First-principles data

Mg_Rh substitutional defect 0.8 Å beneath the Si-terminated MnP-type RhSi(011) surface, unit cell with b < a < c, Mg leaves the site during geometry optimization by rev-vdW-DF2 => height of Mg above the clean surface's top atoms 0.27 Å, displacement of Mg from the lattice site 1.08 Å, distance from Mg to the nearest Si 2.62 Å, distance from Mg to the nearest Rh 2.71 Å, Bader charge of Mg 1.45 e, largest displacement of a host atom 0.36 Å
one magnesium atom incorporated on the rhodium sublattice of RhAl at 2.3 Å below the Al/Rh-terminated (110) face by rev-vdW-DF2 => height of Mg above the clean surface's top atoms -2.00 Å, displacement of Mg from the lattice site 0.26 Å, distance from Mg to the nearest Al 2.69 Å, distance from Mg to the nearest Rh 2.71 Å, Bader charge of Mg 1.49 e, largest displacement of a host atom 0.34 Å
Mg-doped ferromagnetic Co(0001) (one Co site substituted, 1.9 Å below the surface) by rev-vdW-DF2 => height of Mg above the clean surface's top atoms -1.93 Å, displacement of Mg from the lattice site 0.01 Å, distance from Mg to the nearest Co 2.52 Å, Bader charge of Mg 1.48 e, change in the slab's magnetic moment -2.6 μB, largest displacement of a host atom 0.13 Å
Mg_W in W(100) (site depth 1.5 Å) by rev-vdW-DF2 => height of Mg above the clean surface's top atoms -1.18 Å, displacement of Mg from the lattice site 0.30 Å, distance from Mg to the nearest W 2.94 Å, Bader charge of Mg 1.45 e, largest displacement of a host atom 0.68 Å
Mg-substituted θ-CuAl2(001) (Al-terminated, one Al → Mg, site depth 4.7 Å) by rev-vdW-DF2 => height of Mg above the clean surface's top atoms -4.68 Å, displacement of Mg from the lattice site 0.08 Å, distance from Mg to the nearest Cu 2.63 Å, distance from Mg to the nearest Al 2.86 Å, Bader charge of Mg 1.47 e, largest displacement of a host atom 0.23 Å
Mg in place of one Ir atom 0.8 Å below the Si-terminated IrSi(011) surface, axes b < a < c, Mg relaxes off the site by rev-vdW-DF2 => height of Mg above the clean surface's top atoms 0.21 Å, displacement of Mg from the lattice site 1.09 Å, distance from Mg to the nearest Si 2.62 Å, distance from Mg to the nearest Ir 2.69 Å, Bader charge of Mg 1.48 e, largest displacement of a host atom 0.47 Å
Mg in place of one Ni atom 2.1 Å below the Al/Ni-terminated NiAl(110) surface by rev-vdW-DF2 => height of Mg above the clean surface's top atoms -1.93 Å, displacement of Mg from the lattice site 0.21 Å, distance from Mg to the nearest Al 2.61 Å, distance from Mg to the nearest Ni 2.65 Å, Bader charge of Mg 1.46 e, largest displacement of a host atom 0.33 Å
Mg in place of one Pt atom 1.0 Å below the Si-terminated PtSi(011) surface, axes b < a < c, Mg relaxes off the site by rev-vdW-DF2 => height of Mg above the clean surface's top atoms 0.24 Å, displacement of Mg from the lattice site 1.41 Å, distance from Mg to the nearest Pt 2.71 Å, distance from Mg to the nearest Si 2.74 Å, Bader charge of Mg 1.41 e, largest displacement of a host atom 0.35 Å
Mg_Si in CoSi2(111) (Si termination, depth 6.1 Å) by rev-vdW-DF2 => height of Mg above the clean surface's top atoms -6.06 Å, displacement of Mg from the lattice site 0.03 Å, distance from Mg to the nearest Co 2.42 Å, distance from Mg to the nearest Si 2.71 Å, Bader charge of Mg 1.48 e, largest displacement of a host atom 0.16 Å
one magnesium atom incorporated on the silicon sublattice of NiSi at 0.3 Å below the Ni/Si-terminated (111) face, axis convention b < a < c by rev-vdW-DF2 => height of Mg above the clean surface's top atoms 0.02 Å, displacement of Mg from the lattice site 0.63 Å, distance from Mg to the nearest Ni 2.48 Å, distance from Mg to the nearest Si 2.80 Å, Bader charge of Mg 1.41 e, largest displacement of a host atom 0.27 Å
substitutional Mg atom in the top layer of Rh(111) by rev-vdW-DF2 => height of Mg above the clean surface's top atoms 0.42 Å, displacement of Mg from the lattice site 0.42 Å, distance from Mg to the nearest Rh 2.75 Å, Bader charge of Mg 1.45 e, largest displacement of a host atom 0.03 Å
Mg in place of one Mo atom 4.6 Å below the Mo(100) surface by rev-vdW-DF2 (remark: run without spin, though it may be magnetic) => height of Mg above the clean surface's top atoms -4.59 Å, displacement of Mg from the lattice site 0.00 Å, distance from Mg to the nearest Mo 2.77 Å, Bader charge of Mg 1.47 e, largest displacement of a host atom 0.07 Å